ordered Hf0.25Zr0.75N in Cmmm, no. 65; DFT (PBE); atomic volume: 12.0 Å³ per atom